Calculated properties

Compound  Symmetry  Functional  Result
Ta4NiP  P4/mcc  r²SCAN  interband ε_2 at 3 eV 20; interband ε_2 at 5 eV 12
ZnGa3Al3  P63/m  r²SCAN  mean atoms-in-molecules (AIM) basin volume for Zn 16.4 Å³; mean atoms-in-molecules (AIM) basin volume for Ga 18.5 Å³; mean atoms-in-molecules (AIM) basin volume for Al 14.7 Å³